Calculated properties

With DFT (PBEsol), we obtain for HfTiV2O8 (space group P1, triclinic) a formation energy per atom of -2.88 eV/atom.

With vdW-DF2, we obtain for KLi4TaO5 (space group P-1, triclinic) (remark: doubtful: it includes the strain energy of another functional's geometry) a formation energy per atom of -2.64 eV/atom.

With revPBE, we obtain for InGaP2N4O2 (space group P1) a formation energy per atom of -0.57 eV/atom.

Calculations on HfZr3N4 (space group Pm-3m) with DFT (PBEsol) yield a formation energy per atom of -1.97 eV/atom.

With MACE-MPA-0 (machine-learned potential), we obtain for NaAgO2 (space group C2/m, monoclinic) a formation energy per atom of -0.81 eV/atom.

With PET-OMAD-S (machine-learned potential), we obtain for trigonal dititanium carbide (space group R-3m, rhombohedral) a formation energy per atom of -0.72 eV/atom.

Calculations on Rb2Sn2O3 (space group R-3m, rhombohedral) with r2SCAN meta-GGA yield a formation energy per atom of -1.58 eV/atom.

With PBE+D3(BJ), we obtain for ZrPtSe2Te2 (space group Pm, monoclinic) a formation energy per atom of -0.72 eV/atom.

Calculations on Hf3Ti3Cr2N8 (space group Immm, orthorhombic) with PET-OMat-S (machine-learned potential) yield a formation energy per atom of -1.44 eV/atom.

With DFT (PBEsol), we obtain for Mg4SnSiO8 (space group F-43m, cubic) a formation energy per atom of -2.54 eV/atom.

With PET-OMat-S (machine-learned potential), we obtain for a two-dimensional (2D) nanosheet of orthorhombic germanium monosulfide (layer count 1) (remark: doubtful: it includes the strain energy of another functional's geometry) a formation energy per atom of -0.24 eV/atom.

Calculations on hafnium(IV) nitride (space group I-43d, cubic) with DFT (PBEsol) yield a formation energy per atom of -1.49 eV/atom.